DFT results

At the DFT-r2SCAN level, Ba2WO5(101) (space group Pca2_1, orthorhombic) shows a surface energy of 0.5 J/m2.
At the DFT-r2SCAN level, Hf6Tl2O (space group Fm-3m) shows a computed band gap of 0.2 eV.
At the r2SCAN+rVV10 level, HgIn (space group R-3m, rhombohedral) shows a formation energy of 0.0 eV/atom.
According to phonons alone in r2SCAN, at 300 K, Nb2AlC MAX phase has a mean free path of electrons at 300 K in r2SCAN, with any correction for spin-orbit coupling of 8.8 nm and a phonon-limited resistivity at 300 K in r2SCAN, with any correction for spin-orbit coupling of 16.22 μΩ cm.
At the DFT-r2SCAN level, Sc3TeSe (space group P2_1/m, monoclinic) shows a volume of 24 Å³/atom.
According to r2SCAN+DMFT at 600 K with a fixed double counting, Er3Fe2C3 (space group Pnma, orthorhombic) (double counting: fixed, bands: r2scan, kelvin: 600) has a resistivity's change with a tenth of the assumed scattering rate of 27 %, a paramagnet's power factor at 600 K by DMFT of 1.4 μW/(cm K²) and a paramagnet's electronic thermal conductivity at 600 K by DMFT of 6.8 W/(m K).
According to DFT-r2SCAN, CoZn (space group I4_1/amd, tetragonal) has a volume of 12 Å³/atom.
According to ensemble Monte Carlo (on r2SCAN's valleys corrected by HSE06), In7GaP8 (space group F-43m) has a fall of the electrons' velocity between the field of its maximum and twice that field of 28 %, a maximum drift velocity of electrons of 2.31 10⁷ cm/s, a field at which electrons reach 90% of their maximum velocity of 9.7 kV/cm, an electron mobility along the field by Monte Carlo of 4400 cm²/(V s), a field at the electrons' peak velocity of 15 kV/cm and a mean energy of electrons at 100 kV/cm of 0.857 eV.